Computed values

compound & space group & system & method & remark & result \\
\hline
CsLiTeCl$_{6}$ & P312 & 6 GPa & DFT-PBEsol & doubtful: two programs disagree under PBEsol & refractive index difference n$_{e}$ − n$_{o}$ -0.035 \\
BaTiF$_{6}$ & Cmme & constrained to the BaZrF$_{6}$ lattice & DFT-HSE06 & - & wavenumber of the lowest-lying optical phonon at the Brillouin zone centre (negative if imaginary) -216.3 1/cm \\